Calculated properties

NbN(100) surface carrying 1.3 adsorbed hydrogen atoms per nm², with no adsorbates beforehand, 0.78 nm² surface cell by r2SCAN+rVV10 -> q_H from Bader charge analysis, averaged over added H with 1 Nb in the first coordination shell -0.48 e, d(H-Nb), mean for added H bonded to 1 Nb 1.810 Å
O/NiSi(010) (coverage 10.6 atoms nm⁻², clean starting surface, Pnma cell with b shortest), 1.13 nm² surface cell by r2SCAN+rVV10 (remark: a rebuilt layer, which a real surface needn't reach; the starting surface has a lower form) -> q_O from Bader charge analysis, averaged over added O with 2 Si in the first coordination shell -1.66 e, d(O-Si), mean for added O bonded to 2 Si 1.636 Å
AlN(0001), with OH on three in four of the top Al atoms and H2O on the rest, after adsorbing 8.0 HCl per nm², 1.00 nm² cell by r2SCAN+rVV10 (remark: a rebuilt layer, which a real surface needn't reach; the polar slab has an unscreened field; the starting surface has a lower form) -> q_H from Bader charge analysis, averaged over added H with 1 N in the first coordination shell 0.39 e, d(H-N), mean for added H bonded to 1 N 1.024 Å
rearranged OH-terminated amorphous Ta<sub>2</sub>O<sub>5</sub> after adsorption of 0.8 HCl/nm², 1.27 nm² surface cell by r2SCAN+rVV10 (remark: one patch of a glass that a learned potential made; the starting surface has a lower form) -> q_H from Bader charge analysis, averaged over added H with 1 O in the first coordination shell 0.63 e, d(H-O), mean for added H bonded to 1 O 0.966 Å
4H-SiC(000-1), with one H on each top C atom, after adsorbing 1.0 HF per nm², 0.98 nm² cell by r2SCAN+rVV10 (remark: a rebuilt layer, which a real surface needn't reach; on the hexagonally stacked one of this polytype's two terraces) -> q_H from Bader charge analysis, averaged over added H with 1 C in the first coordination shell -0.05 e, d(H-C), mean for added H bonded to 1 C 1.087 Å
hydroxylated α-Al2O3(1-102), with 4.1 terminal OH and 4.1 bridging OH per nm², after adsorbing 1.6 HF per nm², 1.22 nm² surface cell by r2SCAN+rVV10 (remark: the starting surface has a lower form) -> q_F from Bader charge analysis, averaged over added F with 1 Al in the first coordination shell -0.88 e, d(F-Al), mean for added F bonded to 1 Al 1.753 Å
a rearranged form of bare monoclinic ZrO2(001), after replacing 2.8 O per nm² by 2 Br each, 1.07 nm² cell by r2SCAN+rVV10 (remark: a rebuilt layer, which a real surface needn't reach) -> q_Br from Bader charge analysis, averaged over added Br with 2 Zr in the first coordination shell -0.64 e, d(Br-Zr), mean for added Br bonded to 2 Zr 2.763 Å